When HI* → H* + I* on PF3-precovered Mo(110) (3.6 PF3/nm²) (in-plane cell area 1.12 nm²) is calculated with rev-vdW-DF2 (remark: this method missed its lab check on clean surfaces' barriers; any barrier to entering the layer is left out; the saddle is mainly another motion than the bond's breaking), the ETS − E(gas-phase reactant) is -0.99 eV.

We ran optB88-vdW//rev-vdW-DF2 on scission of surface-bound RhCl(PF3)2 into surface-bound RhCl(PF3) and PF3 on Rh(211) predosed with O to 7.9 atoms/nm² (in-plane cell area 1.78 nm²) (remark: the same calculation in rev-vdW-DF2 missed its lab check on clean surfaces' barriers; the barrier may be far too high, as the path may not begin at the reactant's lowest pose; the layer rearranges into a higher form than its reference, and a lower one may exist) and found that its ETS − E(gas-phase reactant) is -2.26 eV.

We ran rev-vdW-DF2 on the reaction HI* → H* + I* on Ru(0001) precovered with 1.3 cod per nm² (1.59 nm² cell, cod: 1,5-cyclooctadiene) (remark: this method missed its lab check on clean surfaces' barriers; any barrier to entering the layer is left out; the saddle is mainly another motion than the bond's breaking) and found that its ETS − E(gas-phase reactant) is -0.57 eV.

When the reaction chd* → cyclo[CH2CHCHCHCHCH]* + H* on Ir(111) precovered with 2.5 Me-amd per nm² (1.61 nm² cell, Me-amd: N,N'-dimethylacetamidinate, chd: 1,3-cyclohexadiene) is calculated with rev-vdW-DF2 (remark: this method missed its lab check on clean surfaces' barriers; any barrier to entering the layer is left out), the ETS − E(gas-phase reactant) is -0.90 eV.

We ran r2SCAN+rVV10//rev-vdW-DF2 on the reaction SiHCl3* → SiHCl2* + Cl* on Co/Si-terminated CoSi(100) precovered with 8.5 Cl per nm² (1.17 nm² cell) (remark: the same calculation in rev-vdW-DF2 missed its lab check on clean surfaces' barriers; the saddle has no imaginary mode on a rigid slab; the layer rearranges into a higher form than its reference, and a lower one may exist; any barrier to entering the layer is left out; the slab's lower magnetic state isn't used) and found that its ETS − E(gas-phase reactant) is 2.28 eV.